1. 3C-silicon carbide (F-43m, #216), substitutional Pd impurity at the C site, charge +2, no free-carrier scattering, 1e20 defects/cm³: HSE06 (partly with r²SCAN force constants) + T-matrix and Boltzmann transport (remark: the same calculation in r2SCAN missed its lab check on dopants that give free carriers; the defect's scattering is probably a little low; may not be converged in the phonon mesh; from a small supercell, whose images affect the defect strongly) 300 K lattice thermal conductivity with phonon MFPs boundary-limited to 20 nm 30.3 W/m-K, 300 K lattice thermal conductivity with phonon MFPs boundary-limited to 100 nm 68.8 W/m-K, 300 K lattice thermal conductivity with phonon MFPs boundary-limited to 1000 nm 123 W/m-K